When a surface Mo atom (bonded to 10 Mo, and to N of the adsorbate; level with the adsorbate-free surface's top heavy atom; one of 3 alike) beside intact adsorbed N2O on clean Mo(110) surface (coverage 0.89 per nm²) is calculated with PBEsol ΔSCF on r2SCAN+rVV10 geometries (remark: at best metastable, as a reacted form is lower), the BE(Mo 3d5/2) relative to the Fermi edge with single-line experimental calibration is 227.79 eV and the XPS chemical shift of Mo 3d5/2 from the substrate component is -0.11 eV.